r²SCAN run on Be2IrBa (space group R-3m), (0001) face finished: work function = 1.66 eV
GGA-PBE run on CsCl-type RhSc, (1 1 1) face finished: work function = 3.64 eV
GGA-PBE run on CsIrGe (space group P4/nmm), (001) surface finished: work function = 1.60 eV
r2SCAN+rVV10 run on BeCaGe (space group P4/nmm), (0 0 1) face finished: work function = 2.19 eV
r²SCAN run on Ni2TbSi2 (space group I4/mmm), (1 0 3) face, spin polarisation off finished: work function = 4.14 eV
r²SCAN run on SnLaCsH (space group Cmcm), (0 1 0) face finished: work function = 1.76 eV
GGA-PBE run on CuSb2Se4 (space group P-3m1), (0001) surface finished: work function = 5.13 eV
r²SCAN run on AlAcSi (space group Imma), (1 1 2) face finished: work function = 3.57 eV